First-principles data

compound  space group  method  calculated band gap Eg [eV]
LiCu2PSe4  I-42m, no. 121  HSE06  1.9
Cu2CdSiTeSe3  Cm  HSE06  1.4